Calculated properties

Crystal & System & Functional & Remark & Result \\
\hline
hydrolysis of the Ge-Ge bond in GeH(GeH3)(OH)-GeH3 (a cluster model of germanium) in aqueous solution & neat H₂O, direct path not via an adduct, 3 added explicit H₂O & LC-ωPBE-D3(BJ)/SMD//B3LYP-D4 & this method missed its lab check & Gibbs energy of the reactant complex relative to the separated reactants (25 °C) 10.8 kJ/mol; Gibbs energy of the first transition state relative to the separated reactants (Ge-O forms and Ge-Ge breaks, 25 °C) 156.0 kJ/mol; Gibbs energy of the intermediate relative to the separated reactants (with the bond broken and a new group on the center, 25 °C) 140.1 kJ/mol; Gibbs energy of the product complex relative to the separated reactants (25 °C) 10.7 kJ/mol \\
aqueous cleavage of the In-O bond of In(OH)2(H2O)-OZn(OH)(H2O)2 (a cluster model of an oxide of In, Ga, Zn or Sn, such as IGZO or ITO) by HF2⁻ & 3 additional explicit waters, etchant concentration 1 mol/L, via initial coordination of the entering group to the metal & LC-ωPBE-D3(BJ)/SMD//B3LYP-D4 & this method missed its lab check; includes the metal's uptake of water; the metal may hold too few waters; forms with a further bridge, which can be much lower, were left out & Gibbs energy of the reactant complex relative to the separated reactants (25 °C) -14.3 kJ/mol; Gibbs energy of the first transition state relative to the separated reactants (In-F forms, 25 °C) 7.8 kJ/mol; Gibbs energy of the first intermediate relative to the separated reactants (with the bond whole and a new group other than water on the metal, 25 °C) -30.3 kJ/mol; Gibbs energy of the second transition state relative to the separated reactants (In-F forms, 25 °C) -8.6 kJ/mol; Gibbs energy of the second intermediate relative to the separated reactants (with the bond whole and a new group other than water on the metal, 25 °C) -40.2 kJ/mol; Gibbs energy of the third transition state relative to the separated reactants (2 H transfers, 25 °C) -10.3 kJ/mol \\
aqueous cleavage of the Si-N bond of Si(NH2)2-NH in the ring Si(NH2)2NH(SiH2NH)2 (a cluster model of silicon nitride) by HF with H3O⁺ & 1 M pre-complexed etchant, +3 explicit H2O, associative route & ωB97M-V/SMD//B3LYP-D4 & this method missed its lab check & Gibbs energy of the reactant complex relative to the separated reactants (25 °C) -28.0 kJ/mol; Gibbs energy of the first transition state relative to the separated reactants (Si-F forms, 25 °C) -18.2 kJ/mol; Gibbs energy of the first intermediate relative to the separated reactants (adduct, 25 °C) -86.4 kJ/mol; Gibbs energy of the second transition state relative to the separated reactants (Si-O forms, 25 °C) -71.2 kJ/mol; Gibbs energy of the second intermediate relative to the separated reactants (adduct, 25 °C) -86.8 kJ/mol; Gibbs energy of the third transition state relative to the separated reactants (2 H transfers, 25 °C) -62.4 kJ/mol \\
combined attack of H3PO4(aq) and H3O⁺(aq) that cleaves the Si–N bond in silicon nitride modeled as the cluster Si(NH2)2F-NHSiH3 & 1 M pre-complexed etchant, +3 explicit H2O, associative route & LC-ωPBE-D3(BJ)/SMD//B3LYP-D4 & this method missed its lab check & Gibbs energy of the reactant complex relative to the separated reactants (25 °C) -20.5 kJ/mol; Gibbs energy of the first intermediate relative to the separated reactants (adduct, 25 °C) -53.8 kJ/mol; Gibbs energy of the second transition state relative to the separated reactants (3 H transfers, 25 °C) -49.9 kJ/mol; Gibbs energy of the second intermediate relative to the separated reactants (adduct, 25 °C) -93.4 kJ/mol; Gibbs energy of the third transition state relative to the separated reactants (Si-O forms, 25 °C) -48.1 kJ/mol; Gibbs energy of the third intermediate relative to the separated reactants (adduct, 25 °C) -95.2 kJ/mol \\
the aqueous cleavage of the Si-N bond of Si(NHSiH3)(OSiH3)(OH)-NHSiH3 (a cluster model of silicon oxynitride) by HF with H3O⁺ & 3 further explicit waters, etchant at 1 mol/L, its parts already together, associative path & r2SCAN-D4/SMD//B3LYP-D4 & this method missed its lab check & Gibbs energy of the reactant complex relative to the separated reactants (25 °C) 14.0 kJ/mol; Gibbs energy of the first transition state relative to the separated reactants (Si-F forms and H transfer, 25 °C) 29.4 kJ/mol; Gibbs energy of the first intermediate relative to the separated reactants (adduct, 25 °C) -9.8 kJ/mol; Gibbs energy of the second intermediate relative to the separated reactants (adduct, 25 °C) -8.9 kJ/mol; Gibbs energy of the second transition state relative to the separated reactants (H transfer, 25 °C) -10.3 kJ/mol; Gibbs energy of the third intermediate relative to the separated reactants (adduct, 25 °C) -26.8 kJ/mol \\
aqueous-phase Si–H bond breaking induced by the HF2⁻ ion in the Si native-oxide model cluster Si(OSiH3)2(SiH3)–H & explicit solvation by 3 further H2O, 1 mol dm⁻³ etchant, by an associative mechanism & ωB97M-V/SMD//B3LYP-D4 & this method missed its lab check & Gibbs energy of the reactant complex relative to the separated reactants (25 °C) 32.8 kJ/mol; Gibbs energy of the first transition state relative to the separated reactants (Si-O forms and H transfer, 25 °C) 81.2 kJ/mol; Gibbs energy of the first intermediate relative to the separated reactants (adduct, 25 °C) 71.4 kJ/mol; Gibbs energy of the second transition state relative to the separated reactants (Si-F forms, Si-O breaks and H transfer, 25 °C) 94.7 kJ/mol; Gibbs energy of the second intermediate relative to the separated reactants (adduct, 25 °C) 31.1 kJ/mol; Gibbs energy of the third transition state relative to the separated reactants (Si-H breaks and H transfer, 25 °C) 58.4 kJ/mol \\
aqueous cleavage of the Ge-H bond of GeH(GeH3)2-H (a cluster model of germanium) by water (helped by ethylenediamine) & explicit solvation by 3 further H2O, 1 mol dm⁻³ etchant, by an associative mechanism & r2SCAN-D4/SMD//B3LYP-D4 & this method missed its lab check & Gibbs energy of the reactant complex relative to the separated reactants (25 °C) 24.5 kJ/mol; Gibbs energy of the first transition state relative to the separated reactants (Ge-O forms, 25 °C) 126.2 kJ/mol; Gibbs energy of the first intermediate relative to the separated reactants (adduct, 25 °C) 121.1 kJ/mol; Gibbs energy of the second intermediate relative to the separated reactants (with the bond broken and a new group on the center, 25 °C) 127.5 kJ/mol; Gibbs energy of the product complex relative to the separated reactants (25 °C) 23.0 kJ/mol \\
aqueous Ga-N scission with HBr as the etching species (GaCl2(H2O)-NH2 cluster for GaN) & explicit solvation by 3 extra waters, 1 molar etchant in preassociated form, bond from metal to entering group formed first & r2SCAN-D4/SMD//B3LYP-D4 & this method missed its lab check; includes the metal's uptake of water; the metal may hold too few waters & Gibbs energy of the reactant complex relative to the separated reactants (25 °C) -4.3 kJ/mol; Gibbs energy of the first transition state relative to the separated reactants (Ga-Br forms, 25 °C) 24.8 kJ/mol; Gibbs energy of the intermediate relative to the separated reactants (with the bond whole and a new group other than water on the metal, 25 °C) -1.6 kJ/mol; Gibbs energy of the second transition state relative to the separated reactants (Ga-N breaks and H transfer, 25 °C) 43.7 kJ/mol; Gibbs energy of the product complex relative to the separated reactants (25 °C) -22.0 kJ/mol \\
HF2⁻-induced rupture of the Si–C bond of Si(OH)3-CH2CH2SiH3 (a molecular model of SiC or SiCO) in aqueous media & microsolvated by 3 additional H2O, c(etchant) = 1 mol/L, direct path without an adduct & r2SCAN-D4/SMD//B3LYP-D4 & this method missed its lab check & Gibbs energy of the reactant complex relative to the separated reactants (25 °C) 0.1 kJ/mol; Gibbs energy of the transition state relative to the separated reactants (Si-F forms, Si-C breaks and H transfer, 25 °C) 143.0 kJ/mol; Gibbs energy of the product complex relative to the separated reactants (25 °C) -107.1 kJ/mol \\
aqueous cleavage of the Si-N bond of Si(NH2)3-NH2 (a cluster model of silicon nitride) by NH2OH (by its O) & explicit solvation by 3 further H2O, 1 mol dm⁻³ etchant, by an associative mechanism & r2SCAN-D4/SMD//B3LYP-D4 & this method missed its lab check & Gibbs energy of the reactant complex relative to the separated reactants (25 °C) 6.4 kJ/mol; Gibbs energy of the first transition state relative to the separated reactants (Si-O forms, 25 °C) 51.7 kJ/mol; Gibbs energy of the intermediate relative to the separated reactants (adduct, 25 °C) -8.2 kJ/mol; Gibbs energy of the second transition state relative to the separated reactants (Si-N breaks, 25 °C) 0.3 kJ/mol; Gibbs energy of the product complex relative to the separated reactants (25 °C) -51.0 kJ/mol \\
Ti–O bond cleavage in Ti(OH)3-OTi(OH)3 (a cluster model of TiO2) by OH⁻ in aqueous solution & extra explicit H2O: 3, etchant: 1 mol/L, reaction type: hydrolysis & ωB97M-V/SMD//B3LYP-D4 & this method missed its lab check; includes the metal's uptake of water; the metal may hold too few waters; forms with a further bridge, which can be much lower, were left out & Gibbs energy of the reactant complex relative to the separated reactants (25 °C) -40.9 kJ/mol; Gibbs energy of the transition state relative to the separated reactants (Ti-O breaks, 25 °C) -4.7 kJ/mol; Gibbs energy of the product complex relative to the separated reactants (25 °C) -17.7 kJ/mol \\
aqueous cleavage of the Si-N bond of Si(OH)3-NH2 (a cluster model of silicon nitride) by NH2OH (by its O) & explicit solvation by 3 further H2O, 1 mol dm⁻³ etchant, by an associative mechanism & PBE0-D3(BJ)/SMD//B3LYP-D4 & this method missed its lab check & Gibbs energy of the reactant complex relative to the separated reactants (25 °C) 15.0 kJ/mol; Gibbs energy of the first transition state relative to the separated reactants (Si-O forms, 25 °C) 46.1 kJ/mol; Gibbs energy of the first intermediate relative to the separated reactants (adduct, 25 °C) 18.7 kJ/mol; Gibbs energy of the second intermediate relative to the separated reactants (adduct, 25 °C) -0.4 kJ/mol; Gibbs energy of the third transition state relative to the separated reactants (Si-N breaks, 25 °C) 22.6 kJ/mol; Gibbs energy of the product complex relative to the separated reactants (25 °C) -25.8 kJ/mol \\
aqueous oxidation of the Si-H bond of Si-H at a corner of a ten-atom cage cut from silicon and capped with H, as on a (111) face (a cluster model of silicon) by peracetic acid & microsolvated by 3 additional waters, 1 mol/L etchant, concerted oxidation & ωB97M-V/SMD//B3LYP-D4 & this method missed its lab check & Gibbs energy of the reactant complex relative to the separated reactants (25 °C) 22.2 kJ/mol; Gibbs energy of the product complex relative to the separated reactants (25 °C) -379.1 kJ/mol \\
aqueous oxidation of the Si-Si bond of Si(OH)3-SiH2BH3⁻ (a cluster model of boron-doped silicon) by H2O2 & 1 M etchant, +3 explicit H2O, multi-step oxidation & ωB97M-V/C-PCM//B3LYP-D4 & this method missed its lab check & Gibbs energy of the reactant complex relative to the separated reactants (25 °C) 15.7 kJ/mol; Gibbs energy of the first transition state relative to the separated reactants (Si-O forms and 2 H transfers, 25 °C) 100.1 kJ/mol; Gibbs energy of the intermediate relative to the separated reactants (adduct, 25 °C) 100.4 kJ/mol; Gibbs energy of the second transition state relative to the separated reactants (Si-O forms, Si-Si breaks, O-O breaks and 2 H transfers, 25 °C) 130.4 kJ/mol; Gibbs energy of the product complex relative to the separated reactants (25 °C) -540.2 kJ/mol \\
aqueous cleavage of the B-N bond of B(OH)2-NHB(NH2)2 (a cluster model of boron nitride) by HF & explicit solvation by 3 further H2O, 1 mol dm⁻³ etchant, by an associative mechanism & ωB97M-V/C-PCM//B3LYP-D4 & this method missed its lab check & Gibbs energy of the reactant complex relative to the separated reactants (25 °C) 22.0 kJ/mol; Gibbs energy of the first transition state relative to the separated reactants (B-F forms, 25 °C) 70.4 kJ/mol; Gibbs energy of the intermediate relative to the separated reactants (adduct, 25 °C) -3.2 kJ/mol; Gibbs energy of the second transition state relative to the separated reactants (B-N breaks, 25 °C) 14.8 kJ/mol; Gibbs energy of the product complex relative to the separated reactants (25 °C) -9.9 kJ/mol \\
NH3-promoted aqueous hydrolysis of the Si-Si bond of Si(SiH3)F2-SiH3 (Si cluster model) & explicit solvation by 3 further H2O, 1 mol dm⁻³ etchant, by an associative mechanism & ωB97M-V/C-PCM//B3LYP-D4 & this method missed its lab check & Gibbs energy of the reactant complex relative to the separated reactants (25 °C) 20.0 kJ/mol; Gibbs energy of the first transition state relative to the separated reactants (Si-O forms and 2 H transfers, 25 °C) 38.9 kJ/mol; Gibbs energy of the intermediate relative to the separated reactants (adduct, 25 °C) -13.5 kJ/mol; Gibbs energy of the second transition state relative to the separated reactants (Si-Si breaks and H transfer, 25 °C) 29.8 kJ/mol; Gibbs energy of the product complex relative to the separated reactants (25 °C) -132.8 kJ/mol \\
scission of the Si–Si bond in the Si native oxide model cluster SiH(OSiH3)2-SiH3 by aqueous OH⁻ & explicit solvation by 3 further H2O, 1 mol dm⁻³ etchant, by an associative mechanism & PBE0-D3(BJ)/SMD//B3LYP-D4 & this method missed its lab check & Gibbs energy of the reactant complex relative to the separated reactants (25 °C) 42.2 kJ/mol; Gibbs energy of the first intermediate relative to the separated reactants (adduct, 25 °C) 1.2 kJ/mol; Gibbs energy of the second transition state relative to the separated reactants (Si-Si breaks, 25 °C) 19.3 kJ/mol; Gibbs energy of the second intermediate relative to the separated reactants (with the bond broken and a new group on the center, 25 °C) -8.9 kJ/mol; Gibbs energy of the product complex relative to the separated reactants (25 °C) -112.9 kJ/mol \\
oxidative attack of aqueous HO2⁻ on the Ge–Si bond of the Ge(GeH3)2(OH)–SiH3 cluster model of SiGe & 1 M etchant, +3 explicit H2O, multi-step oxidation & r2SCAN-D4/SMD//B3LYP-D4 & this method missed its lab check & Gibbs energy of the reactant complex relative to the separated reactants (25 °C) 0.9 kJ/mol; Gibbs energy of the first transition state relative to the separated reactants (Si-O forms, 25 °C) 23.3 kJ/mol; Gibbs energy of the first intermediate relative to the separated reactants (with the bond whole, 25 °C) 3.3 kJ/mol; Gibbs energy of the second intermediate relative to the separated reactants (with the bond broken and nothing in its place, 25 °C) 0.3 kJ/mol; Gibbs energy of the third transition state relative to the separated reactants (Ge-O forms and O-O breaks, 25 °C) 9.6 kJ/mol; Gibbs energy of the product complex relative to the separated reactants (25 °C) -441.5 kJ/mol \\
the aqueous cleavage of the Si-O bond of Si(OH)F2-OSi(OH)3 (a cluster model of SiO2) by F⁻ & 3 further explicit waters, etchant at 1 mol/L, associative path & r2SCAN-D4/SMD//B3LYP-D4 & this method missed its lab check & Gibbs energy of the reactant complex relative to the separated reactants (25 °C) -23.5 kJ/mol; Gibbs energy of the first transition state relative to the separated reactants (Si-F forms, 25 °C) -1.9 kJ/mol; Gibbs energy of the first intermediate relative to the separated reactants (adduct, 25 °C) -33.0 kJ/mol; Gibbs energy of the second transition state relative to the separated reactants (Si-O forms, 25 °C) 6.1 kJ/mol; Gibbs energy of the second intermediate relative to the separated reactants (adduct, 25 °C) -0.4 kJ/mol; Gibbs energy of the third transition state relative to the separated reactants (Si-O breaks and 3 H transfers, 25 °C) 26.8 kJ/mol \\
aqueous cleavage of the Si-O bond of SiH-O at a corner of the cage Si4O6, whose other corners bear H (a cluster model of hydrogen silsesquioxane) by HF2⁻ & explicit solvation by 3 further H2O, 1 mol dm⁻³ etchant, by an associative mechanism & LC-ωPBE-D3(BJ)/SMD//B3LYP-D4 & this method missed its lab check & Gibbs energy of the reactant complex relative to the separated reactants (25 °C) 33.1 kJ/mol; Gibbs energy of the intermediate relative to the separated reactants (adduct, 25 °C) 7.0 kJ/mol; Gibbs energy of the second transition state relative to the separated reactants (Si-O breaks, 25 °C) 16.2 kJ/mol; Gibbs energy of the product complex relative to the separated reactants (25 °C) -61.2 kJ/mol \\
wet-etch step in which aqueous HF2⁻ cleaves the Si-Si dimer bond of SiH-Si on the H-capped nine-atom Si(100) cage representing silicon & explicit solvation by 3 further H2O, 1 mol dm⁻³ etchant, by an associative mechanism & ωB97M-V/SMD//B3LYP-D4 & this method missed its lab check & Gibbs energy of the reactant complex relative to the separated reactants (25 °C) 29.0 kJ/mol; Gibbs energy of the first transition state relative to the separated reactants (Si-F forms, 25 °C) 71.0 kJ/mol; Gibbs energy of the first intermediate relative to the separated reactants (adduct, 25 °C) 61.0 kJ/mol; Gibbs energy of the second intermediate relative to the separated reactants (with the bond broken and a new group on the center, 25 °C) 67.1 kJ/mol; Gibbs energy of the third transition state relative to the separated reactants (H transfer, 25 °C) 73.5 kJ/mol; Gibbs energy of the product complex relative to the separated reactants (25 °C) -61.6 kJ/mol \\
Si–N bond scission in Si(NH2)3-NHCH3, a molecular model of SiCN, via acidic hydrolysis with H3O⁺ in water & explicit solvation by 3 further H2O, 1 mol dm⁻³ etchant, by an associative mechanism & ωB97M-V/C-PCM//B3LYP-D4 & this method missed its lab check & Gibbs energy of the reactant complex relative to the separated reactants (25 °C) -35.1 kJ/mol; Gibbs energy of the first transition state relative to the separated reactants (Si-O forms, 25 °C) -13.3 kJ/mol; Gibbs energy of the first intermediate relative to the separated reactants (adduct, 25 °C) -22.2 kJ/mol; Gibbs energy of the second transition state relative to the separated reactants (3 H transfers, 25 °C) -9.1 kJ/mol; Gibbs energy of the second intermediate relative to the separated reactants (adduct, 25 °C) -99.6 kJ/mol; Gibbs energy of the third transition state relative to the separated reactants (Si-N breaks, 25 °C) -60.9 kJ/mol \\
Si–O bond cleavage in Si(OSiH3)2F-OSiH3 (a cluster model of SiO2) by H2PO4⁻ in aqueous solution & explicit solvation by 3 further H2O, 1 mol dm⁻³ etchant, by an associative mechanism & LC-ωPBE-D3(BJ)/SMD//B3LYP-D4 & this method missed its lab check & Gibbs energy of the reactant complex relative to the separated reactants (25 °C) 32.6 kJ/mol; Gibbs energy of the intermediate relative to the separated reactants (adduct, 25 °C) 16.5 kJ/mol; Gibbs energy of the second transition state relative to the separated reactants (Si-O breaks and H transfer, 25 °C) 35.5 kJ/mol; Gibbs energy of the product complex relative to the separated reactants (25 °C) 16.8 kJ/mol \\
the aqueous cleavage of the Si-O bond of Si(CH3)2(OH)-OSi(OH)3 (a cluster model of a low-k organosilicate) by water & 3 further explicit waters, in pure water, associative path & ωB97M-V/SMD//B3LYP-D4 & this method missed its lab check & Gibbs energy of the reactant complex relative to the separated reactants (25 °C) 3.8 kJ/mol; Gibbs energy of the first intermediate relative to the separated reactants (adduct, 25 °C) 120.8 kJ/mol; Gibbs energy of the second intermediate relative to the separated reactants (adduct, 25 °C) 109.6 kJ/mol; Gibbs energy of the third transition state relative to the separated reactants (Si-O breaks and 3 H transfers, 25 °C) 129.5 kJ/mol; Gibbs energy of the product complex relative to the separated reactants (25 °C) 18.4 kJ/mol \\